GaMo2TiC2 in P6_3/mmc / PBEsol+DMFT / largest local d moment surviving at long times in the paramagnet 0.124 μB / maximum short-time (τ = 0) d-shell moment 1.747 μB / m*/m_band 1.121
LaCoP in I41md / PBEsol+DMFT / largest local d moment surviving at long times in the paramagnet 0.357 μB / maximum short-time (τ = 0) d-shell moment 1.456 μB / m*/m_band 1.468
Co2SrGe2 in Fmmm / PBEsol+DMFT / largest local d moment surviving at long times in the paramagnet 0.151 μB / maximum short-time (τ = 0) d-shell moment 1.401 μB / m*/m_band 1.291
SnCu2MnTe3Se in Cm, on the lattice of MgCu2SnTe3Se / PBEsol+DMFT / largest local d moment surviving at long times in the paramagnet 4.376 μB / maximum short-time (τ = 0) d-shell moment 4.425 μB
AgPd2V in P4/mmm / PBEsol+DMFT / largest local d moment surviving at long times in the paramagnet 0.905 μB / maximum short-time (τ = 0) d-shell moment 2.155 μB / m*/m_band 1.619
SrFeCoSi2 in F222 / PBEsol+DMFT / largest local d moment surviving at long times in the paramagnet 0.302 μB / maximum short-time (τ = 0) d-shell moment 1.701 μB / m*/m_band 1.319
BiFe2SbO8 in Immm / PBEsol+DMFT (remark: not the ground state) / largest local d moment surviving at long times in the paramagnet 4.695 μB / maximum short-time (τ = 0) d-shell moment 4.725 μB
IrCrTa2 in P4/mmm, -1.2% biaxial strain in the (001) plane / PBEsol+DMFT / largest local d moment surviving at long times in the paramagnet 0.067 μB / maximum short-time (τ = 0) d-shell moment 1.731 μB / m*/m_band 1.029